DFT results

Crystal, Space group, Case, Functional, Result
O3 Sr1 Ti1, "Amm2, orthorhombic", "uniaxial strain ∥ [100]: +1.6%, transverse dimensions constant", DFT-PBEsol, mean nearest-neighbour distance 2.077 Å; shortest Ti–neighbor distance in the first coordination shell 1.902 Å; longest center-to-vertex distance in the Ti coordination polyhedron 2.002 Å
alpha-NiS, -, [11-20]–[1-100] shear strain: +3.6%, DFT-PBE, mean nearest-neighbour distance 2.351 Å; shortest S–neighbor distance in the first coordination shell 2.351 Å; longest center-to-vertex distance in the S coordination polyhedron 2.407 Å
ordered Ba0.5Sr0.5TiO3, "P4/mmm, tetragonal", keeping the BaSrHf2O6 lattice, DFT (r2SCAN), mean nearest-neighbour distance 2.222 Å; mean distance d_avg of the 6 nearest atoms from the Ti site 2.067 Å
GeSi3O8, C2, on the lattice of SnSi3O8, DFT (LDA), mean nearest-neighbour distance 1.623 Å; mean distance d_avg of the 4 nearest atoms from the Ge site 1.732 Å
Mo1 S2 Se2 Sn1, -, "ultrathin sheet, keeping the ZrSnS2Se2 lattice", DFT (r2SCAN), mean nearest-neighbour distance 2.495 Å; thickness between the outermost atoms 2.931 Å; mean distance d_avg of the 6 nearest atoms from the Mo site 2.519 Å
ordered Mg0.5Zn0.5Te, "P3m1, trigonal", "ε_biax = +2.4% in the (0001) plane, all other strains zero", DFT-PBEsol, mean nearest-neighbour distance 2.714 Å; shortest Mg–neighbor distance in the first coordination shell 2.781 Å; longest center-to-vertex distance in the Mg coordination polyhedron 2.827 Å
Bi3AsSe6, -, "sheet, +4.8% uniaxial strain along a shortest lattice vector, other dimensions held", DFT-PBE, mean nearest-neighbour distance 2.800 Å; thickness between the outermost atoms 6.840 Å; shortest As–neighbor distance in the first coordination shell 2.478 Å; longest center-to-vertex distance in the As coordination polyhedron 3.208 Å
PdNiSn2, Pmc21, "+3% uniaxial strain along [010], other dimensions held", DFT-PBEsol, mean nearest-neighbour distance 2.588 Å; shortest Sn–neighbor distance in the first coordination shell 2.557 Å; longest center-to-vertex distance in the Sn coordination polyhedron 2.915 Å
In1 K2 O2 Se2 Tl1, "Pmm2, orthorhombic", [100]–[001] shear strain: +1.2%, DFT-PBEsol, mean nearest-neighbour distance 2.382 Å; shortest Se–neighbor distance in the first coordination shell 2.582 Å; longest center-to-vertex distance in the Se coordination polyhedron 2.641 Å
H1 I1 In2 Se2, "Pmm2, orthorhombic", keeping the Y2Se2HI lattice, PBE+D3(BJ), mean nearest-neighbour distance 2.518 Å; average distance from the In site to its first coordination shell 2.215 Å
Ba2 O6 Pb1 Ti1, "Amm2, orthorhombic", [001]–[010] shear strain: +2.25%, DFT-PBEsol, mean nearest-neighbour distance 2.125 Å; shortest Pb–neighbor distance in the first coordination shell 2.083 Å; longest center-to-vertex distance in the Pb coordination polyhedron 2.183 Å
half-Heusler TiCoAs, -, [001]–[110] shear strain: +3%, DFT-PBEsol, mean nearest-neighbour distance 2.371 Å; shortest Ti–neighbor distance in the first coordination shell 2.367 Å; longest center-to-vertex distance in the Ti coordination polyhedron 2.429 Å